{"compound": "Zr-N scission by HF2⁻ at an oxidized Zr nitride surface (aqueous, cluster model ZrF3-NHZr(OH)3)", "system": "microsolvated by 3 extra waters, 1 mol/L etchant, metal binds the entering ligand first", "method": "ωB97M-V/SMD//B3LYP-D4", "remark": "this method missed its lab check; another path, with a much lower barrier, may be taken instead; the metal has fewer neighbors than in many solids, so may react far more easily than its film; the metal may hold too few waters; ωB97M-V's barriers on metals are below measured ones; forms with a further bridge, which can be much lower, were left out", "in vacuo electronic energy contribution to the free energy of activation at 25 °C [kJ mol⁻¹]": 103.6, "contribution of implicit solvation to the free energy of activation at 25 °C [kJ mol⁻¹]": -12.0, "vibrational zero-point term in the activation Gibbs energy at T = 25 °C [kJ mol⁻¹]": -6.1, "finite-temperature enthalpy correction to the Gibbs free energy barrier (without ZPVE) at 25 °C [kJ mol⁻¹]": 0.0, "ΔG‡ − ΔH‡ at 25 °C (entropic term, −TΔS‡) [kJ mol⁻¹]": -1.1}